Calculated properties

HSE06 on r²SCAN geometries run on amorphous gallium-zinc oxide (2:1 Ga:Zn), O atom (bonded to 3 Ga; 3.10 Å from the defect) at interstitial H (charge -1; as a hydroxyl; nearest metals Ga at 2.4 Å, Zn at 2.5 Å, Zn at 3.1 Å, Ga at 3.1 Å and Zn at 3.2 Å) (remark: such values missed their lab check; a learned potential made the glass; it may ionize in a larger cell; metals trap two of the electrons) finished: oxygen-17 quadrupolar coupling C_Q = 7.04 MHz